Task: estimate the HSE06 result for Al₈C₂S₇O in Cm.
Answer: mean distance from O to its 3 nearest neighbours 1.893 Å and mean distance from S to its 3 nearest neighbours 2.282 Å

Task: estimate the r2SCAN result for TiPtSO3 in Cm.
Answer: mean distance from O to its 3 nearest neighbours 2.030 Å and mean distance from S to its 3 nearest neighbours 2.350 Å

Task: estimate the r²SCAN+rVV10 result for Sn4O3Se3Te2 in Pm.
Answer: mean distance from O to its 3 nearest neighbours 2.177 Å